DFT results

* Ag$_2$MnGeTe$_4$ (space group I$\bar{4}$2m, #121): r²SCAN E$_f$ -0.21 eV per atom